monoclinic Ba2Cu4Zn5 in C2/m, #12, Pt atom occupying a Cu lattice site (Pt_Cu) (next to 2 Cu and 4 Zn), 8.33% Pt by rev-vdW-DF2 -> density of states within about 0.4 eV of the Fermi level 0.447 states/eV per atom
tetragonal Au2Mg2Y in I4/mmm, #139 by DFT-PBEsol -> density of states within about 0.2 eV of the Fermi level 0.518 states/eV per atom, elastic constant C11 80.76 GPa, elastic constant C12 82.70 GPa, elastic constant C13 66.52 GPa, elastic constant C33 142.7 GPa, elastic constant C44 24.71 GPa